According to N12, Cu2ZnGeTe4 in I-42m has a formation energy of -0.16 eV atom⁻¹.
According to DFT (r2SCAN), Mn6 Pd1 Ru1 in Pm-3, #200 (remark: not the ground state; doubtful) has a formation energy of 0.10 eV atom⁻¹.
According to hybrid DFT (HSE06), ordered PbSe0.5S0.5 in P-4m2, #115 (remark: doubtful: it includes the strain energy of another functional's geometry) has a formation energy of -0.37 eV atom⁻¹.
According to AM05, Ca3 F2 Sn1 in Cmcm, #63 (remark: doubtful: it includes the strain energy of another functional's geometry) has a formation energy of -2.31 eV atom⁻¹.